Calculated properties

r2SCAN+rVV10 gives a shorted capacitor of wurtzite Al0.67Sc0.33N (0001) between Al(111) electrodes (8 cation planes thick, ordered alloy with zigzag chains of the rarer cation, fcc Al strained to fit the film, abrupt single-domain model, with 1/3 N removed for each outermost cation at its top interface, polarized toward the top interface, at the interface that the polarization points away from) (remark: not checked against measurements; an electrode reconstructed) a height of the first electrode layer above the film's outermost cations of 2.58 Å, an electrode rumpling (first atomic layer) of 0.89 Å, a QTAIM charge per unit area on the closer half of the electrode of 5.57 e/nm², a ⟨q_Bader⟩ of the film's outermost N atoms of -2.29 e and a maximum vertical offset Δz of the film's N from its outermost cations (positive toward the electrode) of 0.56 Å.